1. CH₂ adsorbed on the (110) face of molybdenum already covered with 2.3 cyclopentadienyl ligands per square nanometer, 1.75 nm² cell: rev-vdW-DF2 shortest bond from adsorbate C to surface Mo 2.18 Å, shortest bond from adsorbate H to surface Mo 1.98 Å, longest C-H bond length within the adsorbate 1.17 Å